Within r²SCAN+D3(BJ), Cl on the O site (site 1 of 2) in ScGe$_{2}$TaO$_{8}$ (space group I-4m2, tetragonal) (1/32 substitution) is found to have a computed width of the largest electronic gap close to E$_{F}$ of 2.098 eV and a computed ε(lowest unoccupied) − ε(highest occupied) of 1.043 eV.